First-principles data

According to HSE06, SnPbTe2 (space group R3m) has a calculated E_g of 0.70 eV.